Task: estimate the GW (G₀W₀@HSE06) result for GaAl5P6 (space group P-4m2, no. 115) (at 3 gigapascals).
Answer: calculated E_gap 2.42 eV

Task: estimate the DD-r2SCANH result for ZrHf2SSe5 (space group P3m1).
Answer: calculated E_gap 1.21 eV

Task: estimate the rVV10 result for B2ClBr5 (space group Pm, no. 6) (at 8 gigapascals).
Answer: calculated E_gap 2.76 eV

When Ar (solid) is measured, the band gap is 14.2 eV (ionization to conduction band bottom).
Q: What does DFT (LDA) give for hcp Ar?
A: The calculated E_gap is 8.11 eV.

Q: What does SCAN0 give for GaB2As3 (space group I-4m2, no. 119)?
A: The calculated E_gap is 1.99 eV.

Task: estimate the OFR2 result for Na4AlInI6 (space group C2/m, no. 12).
Answer: calculated E_gap 2.04 eV

Q: What does DFT-r2SCAN give for TiTaMo2 (space group Fm-3m, no. 225)?
A: The calculated E_gap is 0.00 eV.

Q: What does DFT (LDA) give for 3R-MoS2 (space group R3m, no. 160) (uniaxially strained by +2% along [0001])?
A: The calculated E_gap is 0.91 eV.

Q: What does HSE06+D3(BJ) give for Sn3S5Se (space group P31m) (+1.5% biaxial strain in the (0001) plane)?
A: The calculated E_gap is 1.86 eV.

Q: What does RS-DDH give for In4Al3P7 (space group R3m, no. 160)?
A: The calculated E_gap is 1.99 eV.

Q: What does DFT-HSE06 give for SrCO3 (space group R3m, no. 160)?
A: The calculated E_gap is 6.27 eV.

Q: What does BEEF-vdW give for K2AlF6 (space group P-3m1, no. 164)?
A: The calculated E_gap is 0.00 eV.